DFT results

C6H10ClNO2 (P-1) by rVV10 → volume 9.0 Å3/atom
Nb2MnPt9 (P4/mmm) by DFT-PBEsol → volume 15.2 Å3/atom
RuCo3Ni3 (R3m) by PET-OMat-S (machine-learned potential) → volume 11.4 Å3/atom
BaAuPdGe2 (I-4m2) by DFT-r2SCAN → volume 22.1 Å3/atom
Sr2AlBiO6 (I4/m) by DFT-HSE06 → volume 12.5 Å3/atom
SrHOI (P6_3mc) by DFT-HSE06 → volume 22.9 Å3/atom
carbon ditelluride (CTe2) (Pbcn), +0.8% biaxial strain in the (001) plane by r²SCAN+D3(BJ) → volume 35.3 Å3/atom
Hf2Ni3Si4 (P-3m1) by OFR2 → volume 15.0 Å3/atom
Rb2KAg3Sb2 (R-3m), -1% biaxial strain in the (10-10) plane by PET-OMat-S (machine-learned potential) → volume 34.6 Å3/atom
In4SnSb2Se (Aem2) by DFT-PBEsol → volume 33.7 Å3/atom
Ba2AuN (Cmcm), -1% biaxial strain in the (001) plane by MACE-MPA-0 (machine-learned potential) → volume 28.3 Å3/atom
LiCoN (Pmn2_1), +1.5% biaxial strain in the (010) plane by MACE-MPA-0 (machine-learned potential) → volume 9.9 Å3/atom